DFT results

According to HSE06 on r2SCAN+rVV10 geometries, a 6-layer stack of BN in Ab Bc Ab Bc Ca Ab stacking (anion positions in capital letters, lowest atomic plane first) (remark: not checked against measurements) has a share of the conduction band minimum on layer 5 from the bottom of 39 % and a share of the conduction band minimum on layer 6 from the bottom of 29 %.